Computed values

Cu2MgSiS4 [Pmn2_1], electrons in the conduction band by HSE06+SOC -> S at carrier concentration 1e+18 cm⁻³ and T = 600 K -471 μV K⁻¹, S at carrier concentration 1e+19 cm⁻³ and T = 600 K -286 μV K⁻¹, S at carrier concentration 1e+20 cm⁻³ and T = 600 K -172 μV K⁻¹, S at carrier concentration 1e+21 cm⁻³ and T = 600 K -92 μV K⁻¹